Simulation summary

| Crystal | Symmetry | System | Method | Substitution energy [eV] |
|---|---|---|---|---|
| rock-salt HfN | Fm-3m | C substituting for N, 1 in 16 | DFT-PBE | 1.0 |